DFT results

- Ni segregated at the Σ9 (114)[1-10] symmetric tilt grain boundary in bcc Mo, substituting for Mo 1.3 Å from the boundary plane, one solute atom per 0.84 nm²: DFT-r2SCAN (remark: this method missed its lab check) energy change on moving the solute from a substitutional site in bulk Mo to the segregation site -0.93 eV